Task: estimate the PBEsol on r2SCAN+rVV10 geometries result for perovskite BaTiO3 with 2 Sr for Ba and 2 Hf for Ti in 8 formula units (one quasi-random cell, stress-free, space group Cm, pseudocubic axes a ≤ b ≤ c) (remark: not checked against measurements).
Answer: average BEC of Ti along a 6.13 e, bb component of the Born effective charge tensor averaged over Ti sites 6.13 e, mean cc component of the Born effective charge tensor of Ti 5.50 e, average BEC of Hf along a 6.60 e, bb component of the Born effective charge tensor averaged over Hf sites 6.60 e and mean cc component of the Born effective charge tensor of Hf 5.98 e

Q: What does PBEsol on r2SCAN+rVV10 geometries give for rutile TiO2 with 3 V for Ti and 1 Li for Ti in 16 formula units (lowest arrangement found, stress-free, space group P1, the ideal rutile cell's axes a ≤ b) (remark: not checked against measurements)?
A: The average BEC of Ti along a is 6.03 e, the bb component of the Born effective charge tensor averaged over Ti sites is 6.03 e, the mean cc component of the Born effective charge tensor of Ti is 7.44 e, the average BEC of V along a is 5.88 e, the bb component of the Born effective charge tensor averaged over V sites is 5.87 e and the mean cc component of the Born effective charge tensor of V is 5.81 e.

Q: What does PBEsol on r2SCAN+rVV10 geometries give for the 16-formula-unit anatase TiO₂ cell containing 1 Sb_Ti and 1 N_O (lowest arrangement found, stress-free, space group Pm, the ideal anatase cell's axes a ≤ b) (remark: not checked against measurements)?
A: The average BEC of Ti along a is 6.35 e, the bb component of the Born effective charge tensor averaged over Ti sites is 6.38 e, the mean cc component of the Born effective charge tensor of Ti is 5.66 e, the average BEC of Sb along a is 5.70 e, the bb component of the Born effective charge tensor averaged over Sb sites is 5.81 e and the mean cc component of the Born effective charge tensor of Sb is 5.25 e.

Task: estimate the PBEsol on r2SCAN+rVV10 geometries result for Ruddlesden-Popper Sr5Ti4O13 with 1 La for Sr and 1 Sc for Ti in 2 formula units (lowest arrangement found, stress-free, space group P1, the ideal Ruddlesden-Popper cell's axes a ≤ b) (remark: not checked against measurements).
Answer: average BEC of Ti along a 6.88 e, bb component of the Born effective charge tensor averaged over Ti sites 6.83 e, mean cc component of the Born effective charge tensor of Ti 6.04 e, average BEC of Sc along a 4.56 e, bb component of the Born effective charge tensor averaged over Sc sites 5.03 e and mean cc component of the Born effective charge tensor of Sc 4.68 e

Task: estimate the PBEsol on r2SCAN+rVV10 geometries result for Ba-substituted Ruddlesden-Popper Sr₄Ti₃O₁₀ (2 Ba on Sr sites per 2 f.u.) (lowest arrangement found, stress-free, space group Cm, the ideal Ruddlesden-Popper cell's axes a ≤ b) (remark: not checked against measurements).
Answer: average BEC of Ti along a 7.10 e, bb component of the Born effective charge tensor averaged over Ti sites 7.10 e, mean cc component of the Born effective charge tensor of Ti 6.13 e, average BEC of O along a -3.14 e, bb component of the Born effective charge tensor averaged over O sites -3.14 e and mean cc component of the Born effective charge tensor of O -2.93 e

Q: What does PBEsol on r2SCAN+rVV10 geometries give for anatase TiO₂ with 2 Ti replaced by W and 1 Ti vacancy per 16 f.u. (lowest arrangement found, stress-free, space group C2, the ideal anatase cell's axes a ≤ b) (remark: not checked against measurements)?
A: The average BEC of Ti along a is 6.35 e, the bb component of the Born effective charge tensor averaged over Ti sites is 6.35 e, the mean cc component of the Born effective charge tensor of Ti is 5.60 e, the average BEC of W along a is 7.82 e, the bb component of the Born effective charge tensor averaged over W sites is 7.82 e and the mean cc component of the Born effective charge tensor of W is 6.16 e.